According to DFT (LDA), ZrSi2O6 [C222] (remark: doubtful) has a hole conductivity effective mass (directional harmonic mean) of 1.957 m_0.
According to RPBE, TaGaC2 [P63mc] has a hole conductivity effective mass (directional harmonic mean) of 2.937 m_0.